Formula; Symmetry; Case; Theory; Remark; Result
Al₂In₃P₅; R3m, #160; +2.4% biaxial strain parallel to (0001), zero out-of-plane strain; PBE; -; effective mass of electrons 0.08 mₑ
GaTe (gallium telluride); -; 2D form; r²SCAN; -; VBM depth below vacuum 5.51 eV
HfZrN₂; P4/mmm, #123; -; MACE-MPA-0 (machine-learned potential); -; "arithmetic mean of the Voigt and Reuss shear moduli 124.4 GPa; modulus of elasticity (Hill average) 322.9 GPa; c11 418.9 GPa; c12 224.9 GPa; c13 151.0 GPa; c33 507.8 GPa"
8H-silicon carbide; -; ε_biax = +1% in the (0001) plane; BLYP; -; "strain energy 3.373 meV atom⁻¹; half-trace of the in-plane stress tensor (compression negative) 5.193 GPa"
CrZrN₂; P-6m2, #187; lattice parameters set to ZrMoN₂ values; PBEsol; doubtful; "mean nearest-neighbor separation 2.170 Å; mean distance d_avg of the 6 nearest atoms from the Cr site 2.101 Å"
FeTeSe; Pmn2₁, #31; uniaxial strain ε = +1.5% along [010]; B3LYP; -; calculated lowest direct bandgap 1.823 eV
PbSb2Te4; I-4m2; -; PW91; -; calculated band gap 0.00 eV
Zn₃Mg₃S₅Se; P3m1, #156; -; PBEsol; -; "density 3.286 g/cc; mean nearest-neighbor separation 2.362 Å; lattice parameter along the a axis 3.925 Å; c 19.25 Å; mean distance d_avg of the 4 nearest atoms from the Mg site 2.434 Å"
Zn₂Ge₂AsP₃; C2, #5; -; HSE06@PBE; -; calculated band gap 1.78 eV
Sn₃Zr₅Se; P6₃/mcm, #193; +1.6% biaxial strain parallel to (0001), zero out-of-plane strain; PET-OMAD-S (machine-learned potential); -; "strain energy 9.114 meV atom⁻¹; half-trace of the in-plane stress tensor (compression negative) 4.191 GPa"
Ni₃IrGeSi₃; Pm, #6; -; SevenNet-0 (machine-learned potential); -; formation energy from the elements -0.50 eV/atom
CdCl2-type CoCl2; R-3m; -2.25% biaxial strain in the (0001) plane, other dimensions held; rev-vdW-DF2; -; lowest zone-center optical phonon frequency (negative if imaginary) 162.5 cm⁻¹
PtCoRuSi₆; P3m1, #156; -; PET-OMat-S (machine-learned potential); without LO-TO splitting; highest-frequency Γ mode without LO–TO splitting 362 cm⁻¹
TaVMoC2; R3m; -; r²SCAN; -; density of states N(E) averaged over approximately EF ± 0.2 eV 0.625 states/eV per atom
Ti5AlI2; I4/mmm; -2% uniaxial strain along [001]; PBE+D3(BJ); doubtful: the average over energy may be far from the value at the Fermi level itself, and can even change the other way; density of states N(E) averaged over approximately EF ± 0.2 eV 1.022 states/eV per atom
InGa3Al2P6; Cm; -; GFN1-xTB (tight binding); -; lowest zone-center optical phonon frequency (negative if imaginary) 50.92 cm⁻¹